DFT results

formula & space group & case & lab value & theory & remark & result \\
\hline
VNiSi & F$\bar{4}$3m & (110)-oriented surface, 5.8 Å film & - & WC & doubtful & near-Fermi-level density of states (DOS, window half-width ≈ 0.2 eV) 0.615 states/eV per atom; spin polarisation near the Fermi level 6.19 % \\
Ca$_{2}$Au$_{2}$Pb & P4/mbm & (100)-oriented surface, 11.7 Å film & - & PET-MAD-S 1.6 (machine-learned potential) & - & E$_{surf}$ 0.82 J m⁻² \\
rock-salt BaTe & Fm-3m & (110) surface, 14.8 Å film & BaTe (cubic, Fm-3m): ionisation energy = 4.8 eV (298 K, photoelectric threshold) & PBEsol & - & IP 3.98 eV \\
CuCdHfSnO6 & R3 & - & - & PBEsol & - & magnetization M 0.10 Bohr magnetons per atom \\
indium & P6$_{3}$/mmc & (0001)-oriented surface, 5.4 Å film & - & PBEsol & - & near-Fermi-level density of states (DOS, window half-width ≈ 0.2 eV) 0.667 states/eV per atom \\
GST124 & R3m & two-dimensional (2D) nanosheet, 2 layers & - & rev-vdW-DF2 & doubtful & vacuum work function 4.40 eV \\
In$_{3}$P$_{2}$Sb & I$\bar{4}$m2 & (100)-oriented surface, 6.6 Å film & - & r²SCAN+D3(BJ) & doubtful: it includes the strain energy of another functional's geometry & E$_{surf}$ 0.72 J m⁻² \\
GaAlPSb & P2221 & - & - & PBEsol & - & θ$_{D}$ from elastic constants 337.7 K; hole effective mass m$_{h}$* harmonically averaged over directions 0.164 m0 \\
SrAl$_{4}$ & I4/mmm & - & - & PET-OMat-S (machine-learned potential) & - & formation enthalpy -0.23 eV/atom \\
Pt$_{4}$S$_{2}$Se$_{5}$Te & Cm & As incorporated on the S sublattice (site 1 of 2), 25% As & - & PBE+D3(BJ) & doubtful: the average over energy may be far from the value at the Fermi level itself, and can even change the other way & near-Fermi-level density of states (DOS, window half-width ≈ 0.4 eV) 0.258 states/eV per atom \\
Al$_{3}$P$_{2}$As & I$\bar{4}$m2 & (100)-oriented surface, 9.9 Å film & - & PBE & - & mean nearest-neighbor separation 2.380 Å; film thickness (nucleus to nucleus) 8.477 Å; closest atom–atom distance 2.343 Å \\
sodium antimonite & C2/c & (001)-oriented surface, 10.9 Å film & - & HSE06@PBE & - & calculated band gap 2.65 eV \\
NbS$_{2}$Cl$_{2}$ & C2/m & neutral Nb vacancy, 30-atom cell, from the pure elements & - & LDA & doubtful: it includes the strain energy of another functional's geometry & defect formation enthalpy ΔH$_{f}$ 5.72 eV \\
Cd$_{3}$ZnSe$_{4}$ & Cm & (010)-oriented surface, 10.5 Å film & - & rSCAN & doubtful: it includes the strain energy of another functional's geometry & E$_{surf}$ 0.31 J m⁻² \\
VMoSSe3 & #156 & point defect P_Se (site 1 of 3), biaxial ε∥ = -1% on (0001), 16.7% P & - & PBE+D3(BJ) & - & near-Fermi-level density of states (DOS, window half-width ≈ 0.4 eV) 0.234 states/eV per atom; spin polarisation near the Fermi level -18.65 %; total magnetic moment per cell 0.679 μB; highest spin magnetic moment among all atomic sites 0.611 μB \\
Sr$_{2}$ZnS$_{3}$ & Pnma & - & - & LDA & - & calculated band gap 2.22 eV \\